Computed values

We ran DFT (r2SCAN) on Fe4Ni15Rh (P4/mmm) and found that its theoretical band gap is 0.00 eV.

When Cs2AsBrCl6 (Fm-3m) is calculated with r2SCAN+rVV10, the E_f is -1.34 eV atom⁻¹.

We ran r2SCAN shifted to the HSE06 gap on CeGe₂O₆ (C2/c, monoclinic) and found that its RI at 589 nm (close to the ab-plane normal) is 1.79, its refractive index nb at 589 nm is 1.88 and its n (λ = 589 nm, E at 3° to a) is 1.89.

We ran DFT (r2SCAN) on InNb₆Zn (Cmmm, orthorhombic) and found that its modulus of rigidity is 60.1 GPa, its Young modulus is 161 GPa, its Poisson ratio (ν) is 0.34, its ρ is 8.58 g/cm^3, its modulus of hydrostatic compression is 164 GPa and its universal anisotropy index (5G_V/GR + KV/KR − 6) is 1.4.

We ran DFT (r2SCAN) on Fe₂MoSi (P4/mmm, tetragonal) and found that its ⟨V_Bader⟩(Fe) is 11.2 Å^3, its ⟨V_Bader⟩(Mo) is 14.5 Å^3 and its ⟨V_Bader⟩(Si) is 12.9 Å^3.

We ran r2SCAN+rVV10 on Ca₃Cl₁₂Cs₄In (Im3̄m, cubic) and found that its DOS-weighted average of E − E_VBM over occupied Cl 3p states is -4.05 eV.

We ran DFT (r2SCAN) on GaPd₂SbZr₂ (I4̄2d, tetragonal) and found that its ab-plane hole mass is 0.99 m0 and its c-axis hole effective mass is 1.1 m0.

When In₆PdSn₂ (Amm2, orthorhombic) is calculated with DFT (r2SCAN), the bandwidth of hyperbolic dispersion is 0.00 eV and the avg. Im ε_inter for λ from 800 to 2500 nm is 88.